First-principles data

## amorphous InGaZnO4 (a-InGaZnO4), O atom (bonded to 2 In and 1 Ga; 2.87 Å from the defect) at an O vacancy holding one H (charge +1; as H on metal; the missing O was bonded to 2 In and 1 Ga; nearest metals Ga at 1.9 Å, In at 2.1 Å, In at 2.7 Å, In at 3.5 Å and In at 3.6 Å)
LAK on r2SCAN geometries results
remark: such values missed their lab check; a learned potential made the glass
C_Q(¹⁷O): 5.01 MHz